Calculated properties

Ordered Be-for-Ru substitution (1 per 16 Ru sites) in Ru in P6_3/mmc (electrically neutral P-6m2 cell of Ru15Be, tensile test along [0001], fully relaxed apart from the imposed strain) was studied in DFT-r2SCAN (remark: run without spin, though a magnetic state lies lower at the highest stress), where its true stress in tension at 15% strain equals 33.2 GPa and its true stress in tension at 17.5% strain equals 31.4 GPa. NiSi2 in Fm-3m (CaF2-type, under uniaxial tensile stress along [111]) was studied in RPBE, where its true stress in tension at 1% strain equals 1.70 GPa, its true stress in tension at 2.5% strain equals 4.24 GPa, its true stress in tension at 5% strain equals 7.65 GPa, its true stress in tension at 6.2% strain equals 8.20 GPa, its true stress in tension at 7.5% strain equals 8.95 GPa and its true stress in tension at 10% strain equals 11.8 GPa. Ordered Al-for-W substitution (1 per 16 W sites) in W in Im-3m (charge-neutral W15Al cell with Pm-3m symmetry, uniaxial tensile loading along [100], all other stress components relaxed to zero) was studied in DFT-r2SCAN, where its true stress in tension at 1% strain equals 3.93 GPa, its true stress in tension at 2.5% strain equals 9.25 GPa, its true stress in tension at 5% strain equals 16.9 GPa, its true stress in tension at 7.5% strain equals 22.4 GPa, its true stress in tension at 10% strain equals 25.5 GPa and its true stress in tension at 12.5% strain equals 27.3 GPa. CuAl2 in I4/mcm (C16 structure, in tension along [110], other stresses relaxed) was studied in DFT-r2SCAN (remark: past the first instability in r2SCAN), where its true stress in tension at 5% strain equals 6.51 GPa, its true stress in tension at 7.5% strain equals 9.36 GPa, its true stress in tension at 10% strain equals 12.1 GPa and its true stress in tension at 12.5% strain equals 13.7 GPa. Within RPBE, Ti5Si3 in P6_3/mcm (Mn5Si3 prototype, [2-1-10] tensile loading, all other stresses zero) is found to have a true stress in tension at 22.5% strain of 24.2 GPa. BeO in P63mc (wurtzite structure, in tension along [0001], other stresses relaxed) was studied in DFT-r2SCAN, where its true stress in tension at 1% strain equals 4.57 GPa, its true stress in tension at 2.5% strain equals 11.1 GPa, its true stress in tension at 5% strain equals 20.8 GPa, its true stress in tension at 7.5% strain equals 28.1 GPa, its true stress in tension at 8.8% strain equals 30.2 GPa and its true stress in tension at 10% strain equals 31.2 GPa. Within DFT-r2SCAN, NbN in Fm-3m (under a constant hydrostatic pressure of 8 GPa, in tension along [100], other stresses relaxed, stress and strain counted from the hydrostatic state) (remark: in r2SCAN the structure is unstable, or nearly so, even before it's strained) is found to have a true stress in tension at 15% strain of 35.8 GPa and a true stress in tension at 17.5% strain of 34.9 GPa. Within DFT-PBEsol, ordered Rh-for-Cu substitution (1 per 16 Cu sites) in Cu in Fm-3m (neutral Cu15Rh cell of space group Im-3m, uniaxial tension along [110], other stress components relaxed) is found to have a true stress in tension at 1% strain of 1.58 GPa, a true stress in tension at 2.5% strain of 3.44 GPa, a true stress in tension at 5% strain of 5.37 GPa, a true stress in tension at 6.2% strain of 5.81 GPa, a true stress in tension at 7.5% strain of 5.96 GPa and a true stress in tension at 8.8% strain of 5.82 GPa. Within DFT-PBEsol, Mo2C in Pbcn (ζ-Fe2N type, a < c < b, tensile σ along [010] only, all other stress components zero) is found to have a true stress in tension at 1% strain of 3.94 GPa, a true stress in tension at 2.5% strain of 9.50 GPa, a true stress in tension at 5% strain of 17.7 GPa, a true stress in tension at 7.5% strain of 24.5 GPa and a true stress in tension at 10% strain of 30.0 GPa. Ordered As-for-P substitution (1 per 8 P sites) in InP in F-43m (electrically neutral F-43m cell of In8P7As, tensile test along [111], fully relaxed apart from the imposed strain) was studied in DFT-r2SCAN, where its true stress in tension at 1% strain equals 1.09 GPa, its true stress in tension at 2.5% strain equals 2.72 GPa, its true stress in tension at 5% strain equals 5.32 GPa, its true stress in tension at 7.5% strain equals 7.70 GPa, its true stress in tension at 10% strain equals 9.71 GPa and its true stress in tension at 12.5% strain equals 11.2 GPa.